First-principles data

We ran PBE on HgTeWO₆ [P-42₁m] and found that its lowest optical-branch frequency at the BZ center (negative for an imaginary mode) is 34.94 cm-1 and its direction-averaged optical dielectric constant is 4.997.
We ran PBE on PbSnSTe [R3m] (remark: doubtful) and found that its lowest optical-branch frequency at the BZ center (negative for an imaginary mode) is 25.47 cm-1.
We ran PET-OMat-S (machine-learned potential) on TiTaGe2 [Amm2] (remark: doubtful) and found that its lowest optical-branch frequency at the BZ center (negative for an imaginary mode) is 104.1 cm-1.
We ran PBEsol on MgCoF₄ [Cmmm] and found that its lowest optical-branch frequency at the BZ center (negative for an imaginary mode) is 74.13 cm-1.